First-principles data

* short-circuited W(110)/Hf₀.₅Zr₀.₅O₂(001)/W(110) capacitor with a polar Pca2_1 film, 8 cation planes thick, ordered alloy, bcc W strained to fit the film, abrupt single-domain model, polarization counted from cubic fluorite, with 1/2 O removed for each outermost cation at its top interface, polarized away from the top interface: TASK on r²SCAN+rVV10 geometries (remark: not checked against measurements) through-thickness electric field in the film (positive along P, negative against it) 2.0 MV/cm